Simulation summary

Calculations on the band of the bend of OH bonded to Si (mixed with the Si-O stretch of OH bonded to Si; 3 modes per cell) at the reacting site after the step Al-O-H* + HfCl4 → Al-O-HfCl3* + HCl (earlier: AlMe3 monomer binds at O-H and loses Me as CH4, then H2O replaces the grafted group's Me with OH, releasing CH4 (twice)) on α-cristobalite SiO2(101) with a single-silanol density of 4.9 nm⁻² (1.6 nm² supercell) with r2SCAN+rVV10 (remark: not checked against measurements; the product may have lower forms) yield an out-of-plane IR intensity per cell of 210 km/mol. With PBEsol, we obtain for the band of the antisymmetric C-H stretch of CH3 bonded to Si (6 modes per cell) at the reacting site after the step O-H* + SiMe3(NMe2) → O-SiMe3* + HNMe2 on fully OH-passivated Si(111) (one group on each first-layer atom) (1.2 nm² supercell) (remark: not checked against measurements; an idealized termination; the product may have lower forms) an out-of-plane IR intensity per cell of 9.6 km/mol. Calculations on the band of the wag of CH2 bonded to two C (one mode per cell) at the reacting site after the step O-H* + Si(nPr)Cl3 → O-Si(nPr)Cl2* + HCl on (-111) facet of monoclinic HfO2 hydroxylated to 2.3 terminal and 2.3 bridging OH sites per nm² (1.3 nm² supercell) with rev-vdW-DF2 (remark: not checked against measurements; the product may have lower forms) yield an out-of-plane IR intensity per cell of 1.6 km/mol. With PBEsol, we obtain for the band of the wag of NH2 bonded to Hf and Si (one mode per cell) at the reacting site after the step N-Hf(NH2)(NMe2)2* + NH3 → N-Hf(NH2)2(NMe2)* + HNMe2 (earlier: Hf(NMe2)4 binds at N-H and loses NMe2 as HNMe2, then NH3 replaces the grafted group's NMe2 with NH2, releasing HNMe2) on β-Si3N4(0001) functionalized with NH2 at 6.0/nm² and NH at 6.0/nm² (1.5 nm² supercell) (remark: not checked against measurements; another conformer than in r2SCAN+rVV10; the product may have lower forms) an out-of-plane IR intensity per cell of 41 km/mol. With r2SCAN+rVV10, we obtain for the band of the antisymmetric C-H stretch of CH2 bonded to C and S (mixed with the antisymmetric C-H stretch of CH3 bonded to C; one mode per cell) at the reacting site after the step EtSH → SEt* + H* (EtSH dissociates at a bond to H) on Ru(0001) (clean) (1.0 nm² supercell) (remark: not checked against measurements; the product may have lower forms) an out-of-plane IR intensity per cell of 0.0 km/mol. Calculations on the band of the Hf-Cl stretch of Cl bonded to Hf (one mode per cell) at the reacting site before the step HfCl3* → HfCl2* + Cl* (earlier: HfCl4 dissociates at its bond to Cl) on clean monoclinic ZrO2(-111) surface (1.3 nm² supercell) with PBEsol (remark: not checked against measurements; rough, from few k-points) yield an integrated IR absorption intensity per cell, summed over both in-plane polarisations of 150 km/mol. Calculations on the band of the Ti-O stretch of O bonded to Hf and two Ti (mixed with the symmetric Hf-O stretch of O bonded to Hf and two Ti; one mode per cell) at the reacting site after the step HfCl4 → HfCl3* + Cl* on bare anatase TiO2(101) (1.2 nm² supercell) with rev-vdW-DF2 (remark: not checked against measurements; the product may have lower forms) yield an out-of-plane IR intensity per cell of 130 km/mol. With rev-vdW-DF2, we obtain for the band of the bend of OH bonded to Al and In (one mode per cell) at the reacting site before the step O-H* + O-AlMe2* → (O)2AlMe* + CH4 (earlier: AlMe3 monomer binds at O-H and loses Me as CH4) on a-InGaZnO4 (6.9 OH/nm²) (1.2 nm² supercell) (remark: not checked against measurements; one small patch, and a learned potential made the glass) an out-of-plane IR intensity per cell of 59 km/mol. Calculations on the band of the rock of CH3 bonded to Si (mixed with the antisymmetric Si-C stretch of CH3 bonded to Si; the lower in wavenumber of 2 such; 2 modes per cell) at the reacting site after the step O-H* + SiMe3(NMe2) → O-SiMe3* + HNMe2 on hydroxylated hexagonal La2O3(0001) at a coverage of 10.0 OH per nm² (1.2 nm² supercell) with rev-vdW-DF2 (remark: not checked against measurements; one of several forms of this termination; the product may have lower forms) yield an out-of-plane IR intensity per cell of 0.8 km/mol. With r2SCAN+rVV10, we obtain for the band of the umbrella of CH3 bonded to Mo and Si (mixed with the antisymmetric deformation of CH3 bonded to Mo and Si; 3 modes per cell) at the reacting site after the step SiHMe3 → SiMe3* + H* on bare Mo(110) (1.1 nm² cell) (remark: not checked against measurements; the product may have lower forms) an out-of-plane IR intensity per cell of 2.8 km/mol. With r2SCAN+rVV10, we obtain for the band of the Al-O stretch of OH bonded to two Al (2 modes per cell) at the reacting site after the step O-H* + Si(nPr)Cl3 → O-Si(nPr)Cl2* + HCl on OH-terminated α-Al2O3(0001) with 15.3 bridging OH nm⁻² (1.4 nm² supercell) (remark: not checked against measurements; the product may have lower forms; less sure, as it couples to atoms that were held) an out-of-plane IR intensity per cell of 16 km/mol.